{"compound": "trigonal MnFeNi", "space_group": "P3m1", "system": "neutral Ni vacancy, 27-atom cell, chemical potentials of the pure elements", "method": "DFT-PBEsol", "remark": "doubtful: the cells may be in different spin or electronic states, so their differences needn't come from the stated change", "formation energy [eV]": 2.07}
{"compound": "rhombohedral MgAu2TiGe2", "space_group": "R3m", "method": "DFT-PBEsol", "elastic constant C33 [GPa]": 177.6, "elastic constant C44 [GPa]": 35.66}